4H-SiC (P63mc), Si on C's site, 4H polytype, charge +1, spin 1/2, on the quasi-cubic site of C, about C1 symmetry, nucleus: Si with 4 C at 1.88 to 1.90 Å, 4.78 Å from the atom with the most spin
functional: HSE
net spin on the atom (in its Voronoi cell): 0.014 electrons
net s spin on the atom (in its PAW sphere): -0.001 electrons
net p spin on the atom (in its PAW sphere): 0.008 electrons
net d spin on the atom (in its PAW sphere): 0.007 electrons

c-Si, interstitial Cd, charge +1, spin 1/2, about Td symmetry, nucleus: Si with 4 Si at 2.36 Å, 7.08 Å from the atom with the most spin, mean of 4 alike
functional: DD-PBE0 on HSE06 geometries
remark: this charge is never the stable one; probably depends on the cell's size
net spin on the atom (in its Voronoi cell): 0.001 electrons

GaInO₄Zn (P2/m), Tc substitutional on Ga, Ga and Zn ordered in rows, charge +3, spin 1/2, about Cs symmetry, nucleus: In with 6 O at 2.11 to 2.37 Å, 3.7 Å from the atom with the most spin, mean of 2 alike
functional: PBEsol on HSE06 geometries
net spin on the atom (in its Voronoi cell): 0.002 electrons

beta-N₄Si₃, Ti substitutional on Si, charge -1, spin 1/2, about Cs symmetry, nucleus: Ti with 4 N at 1.93 to 1.99 Å, part of the defect and with the most spin
functional: HSE
net spin on the atom (in its Voronoi cell): 0.843 electrons
net s spin on the atom (in its PAW sphere): 0.007 electrons
net p spin on the atom (in its PAW sphere): 0.007 electrons
net d spin on the atom (in its PAW sphere): 0.803 electrons

monoclinic HfO₂ (P2₁/c), C substitutional on O, charge +1, spin 1/2, on the O site with 3 Hf at a mean 2.08 Å, about C1 symmetry, nucleus: Hf with 7 O at 2.04 to 2.24 Å, 3.14 Å from the atom with the most spin
functional: HSE
net spin on the atom (in its Voronoi cell): 0.010 electrons
net s spin on the atom (in its PAW sphere): 0.001 electrons
net p spin on the atom (in its PAW sphere): 0.001 electrons
net d spin on the atom (in its PAW sphere): 0.008 electrons

Si2N2O (Cmc21), vacancy of N next to interstitial H, charge +1, spin 1/2, about C1 symmetry, nucleus: Si with 1 O at 1.66 Å and 3 N at 1.71 to 1.72 Å, 3.1 Å from the atom with the most spin
functional: PBEsol on HSE06 geometries
remark: this charge is never the stable one
net spin on the atom (in its Voronoi cell): 0.005 electrons